With r²SCAN+rVV10, we obtain for monoclinic AsNiTe4 in P2/m a Ni 3d projected DOS at the Fermi level (states/eV per Ni atom) of 0.43, an As 4s projected DOS at the Fermi level (states/eV per As atom) of 0.15, an As 4p projected DOS at the Fermi level (states/eV per As atom) of 0.097, a Te 5s projected DOS at the Fermi level (states/eV per Te atom) of 0.015 and a Te 5p projected DOS at the Fermi level (states/eV per Te atom) of 0.66.
With r2SCAN meta-GGA, we obtain for hexagonal Al3CuGd3Ge2 in P-62m a Gd 5d projected DOS at the Fermi level (states/eV per Gd atom) of 0.57, a Gd 4f projected DOS at the Fermi level (states/eV per Gd atom) of 0.037, a Cu 3d projected DOS at the Fermi level (states/eV per Cu atom) of 0.16, an Al 3p projected DOS at the Fermi level (states/eV per Al atom) of 0.22, a Ge 4s projected DOS at the Fermi level (states/eV per Ge atom) of 0.021 and a Ge 4p projected DOS at the Fermi level (states/eV per Ge atom) of 0.26.
Calculations on tetragonal Ge3PtSr in I4mm with r2SCAN meta-GGA yield a Sr 4d projected DOS at the Fermi level (states/eV per Sr atom) of 0.17, a Pt 5d projected DOS at the Fermi level (states/eV per Pt atom) of 0.22, a Ge 4s projected DOS at the Fermi level (states/eV per Ge atom) of 0.041 and a Ge 4p projected DOS at the Fermi level (states/eV per Ge atom) of 0.30.
With r2SCAN meta-GGA, we obtain for orthorhombic AgMg8Pt2 in Imm2 a Pt 5d projected DOS at the Fermi level (states/eV per Pt atom) of 0.15 and an Ag 4d projected DOS at the Fermi level (states/eV per Ag atom) of 0.024.